Calculated properties

crystal & space group & case & method & remark & density of states N(E) averaged over approximately E$_{F}$ ± 0.2 eV [states/eV per atom] \\
\hline
Ti$_{3}$InS$_{6}$ & R$\bar{3}$ & (11$\bar{2}$0) surface plane, 8.7 Å film & rev-vdW-DF2 & doubtful & 0.469 \\
TiTaMo$_{4}$ & Cmmm & (0 1 0) surface plane, 9.5 Å film & r2SCAN+SOC & - & 1.587 \\